DFT results

Compound  Symmetry  System  Functional  Remark  Result
gas-phase dissociative ionization e⁻ + TaF4(OSiMe3) → TaF3(OSiMe3)⁺ + F + 2 e⁻  -  -  r²SCAN-D4//ωB97X-D3(BJ)  not checked against measurements  thermochemical threshold Eth(0 K) 12.41 eV
AlSb  F-43m  C on Sb's site, charge -1, no free-carrier scattering, 1e20 defects/cm³, 300 K, relaxation-time approximation  HSE06 (partly with r²SCAN force constants) + T-matrix and Boltzmann transport  the same calculation in r2SCAN missed its lab check on dopants that give free carriers; the defect's scattering is probably a little low  50% accumulation frequency of the lattice thermal conductivity 1.1 THz; phonon MFP Λ at κ_cum/κL = 50% 620 nm
ZnO(10-10) (wurtzite, clean surface)  -  Hf atom (in C4H12HfN2; bonded to 2 N, and to 3 O of the surface) of the adsorbed product of the step Hf(NMe2)3* → Hf(NMe2)2* + NMe2* (earlier: Hf(NMe2)4 dissociates at its bond to NMe2), 0.75 nm⁻² coverage  PBEsol ΔSCF on r²SCAN+rVV10 geometries  not checked against measurements; the product may have lower forms; less sure for a transition metal in a compound  XPS chemical shift of Hf 4f7/2 with respect to Hf bonded to 4 N in TDMAHf vapor 1.29 eV
reaction cyclo[C(CH3)CH2CH2CHCH]* → MeCpH* + H* on Pt(111)  -  MeCpH: 1-methylcyclopentadiene  rev-vdW-DF2  this method missed its lab check  forward activation barrier from the adsorbed reactant 0.69 eV
an isolated pair of neutral He and Ba atoms  -  lowest electronic state found, relative to the separate atoms  scalar-relativistic LDA  not checked against measurements  interaction energy at a separation of 0.8 Å 68.75 eV; interaction energy at a separation of 0.9 Å 45.82 eV; interaction energy at a separation of 1 Å 31.50 eV; interaction energy at a separation of 1.1 Å 22.17 eV; interaction energy at a separation of 1.2 Å 15.80 eV; interaction energy at a separation of 1.3 Å 11.30 eV
Ca2MgPt2  Immm, no. 71  r2SCAN-optimized geometry with lattice parameters a < b < c  LAK + Boltzmann transport with a constant relaxation time  the same calculation in r2SCAN missed its lab check on Hall coefficients for a constant mean free path; a component's sign depends on the scattering that is assumed  ordinary Hall coefficient R0 at 295 K in a weak field parallel to a (negative for electron-like carriers) -0.497 ×10⁻¹⁰ m³/C; ordinary RH at 295 K (H ∥ b, low-field limit, negative if electron-like) -1.36 ×10⁻¹⁰ m³/C; low-field ordinary Hall coefficient RH at 295 K for B ∥ c -0.145 ×10⁻¹⁰ m³/C; orientationally averaged weak-field ordinary Hall coefficient at 295 K -0.669 ×10⁻¹⁰ m³/C
BCl3 + Si2Cl6 → BCl2SiCl3 + SiCl4 silylation transition state in the gas phase  -  reaction path with spin multiplicity 1  ωB97X-D3(BJ)  -  forming Si–Cl bond length 2.56 angstrom; MBO(Si···Cl) for the bond being formed 0.35
wurtzite-type GaN with strontium substituted on 8.33% and titanium on 8.33% of the cation sites  -  zero external stress, random alloy modelled by one Ga40Sr4Ti4N48 SQS  DFT (r2SCAN)  not checked against measurements  longitudinal wave velocity along the c axis at constant electric displacement 7.36 km/s
the product complex of the gas-phase silylation Co(CH2CHCH2)(CO)3 + SiH4 → Co(SiH3)(CO)3 + CH3CHCH2  -  singlet  ωB97X-D3(BJ)  -  distance between the H and C atoms that become bonded in the reaction 1.10 angstrom; hydrogen-carbon bond order from Mayer analysis for the bond that the reaction forms 0.96
baddeleyite-type hafnium oxide  -  C_O-H_i associate, O site with Hf coordination number 3 and average bond distance 2.08 Å, supercell moment 0 μB for charge +3, 1 μB for charge +2, metastable atomic arrangement for charge +3  hybrid DFT (HSE06)  it has rearranged away from the named sites; one charge is never the lowest (negative U)  E(3+/2+) - E_VBM 2.43 eV; E_CBM - E(3+/2+) 3.29 eV
gallium nitride (GaN)  -  Li_i center  DD-RSH-CAM + a hydrogenic model with r²SCAN's band mass  a lower state may be missing; this method missed its lab check  E(1+/0) - E_VBM 3.61 eV; E_CBM - E(1+/0) 0.03 eV
CdS  P63mc  I1 stacking fault on (0001), under 3% compressive strain along the plane's normal, counting the work against that constant stress  DFT (r2SCAN)  not checked against measurements  planar fault energy 7.6 mJ/m²
magnesium oxide (MgO)  Fm-3m, no. 225  mode I cleavage on (311), stepped cleavage, 5.14 × 5.93 Å surface cell, γ = 107°  r²SCAN+rVV10 on r²SCAN geometries  not checked against measurements; may depend on the slab's thickness  relaxed W_sep (two-surface total, lowest-energy r2SCAN geometry found) 5.01 J m⁻²
OH-terminated a-SiO2 (4.1 groups/nm²) following O–H* + Mo[NC(CH3)3]2[N(CH3)2]2(g) → O–Mo[NC(CH3)3]2[N(CH3)2]* + HN(CH3)2(g)  -  reaction Mo(NtBu)2(NMe2)* + H2 → MoH(NtBu)2* + HNMe2, in-plane cell area 1.45 nm², pressure of the gas 10 Pa  transition-state theory on ωB97M-V//r²SCAN+rVV10  not checked against measurements; one patch of a glass that a learned potential made; the slab has a lower form  Arrhenius activation energy for reaction from the adsorbed state (250 °C) 1.32 eV; log10 of the first-order rate constant for reaction of the adsorbed species, in s⁻¹, at 250 °C -2.5; log10 of the reverse rate constant in s⁻¹ at 250 °C -1.2; Ea,des of the gaseous product at 250 °C (Arrhenius) 0.90 eV; log10 of the rate coefficient for desorption of the gaseous product in s⁻¹ at 250 °C 8.7; log10 of the reaction probability per impingement at T = 250 °C -15.1
Cr single atom on pristine 1T-phase PtSe2 monolayer, free-standing  -  -  HSE06+rVV10 on r²SCAN+rVV10 geometries  not checked against measurements; may not be converged; assumes that the spin changes freely  energy barrier for passing through the monolayer from its lowest-energy site 1.55 eV
the gas-phase dissociative ionization e⁻ + WOS2 → WOS⁺ + S + 2 e⁻  -  -  CCSD(T)//ωB97X-D3(BJ)  not checked against measurements; some of this molecule's thresholds have a large triples correction  thermochemical threshold Eth(0 K) 12.90 eV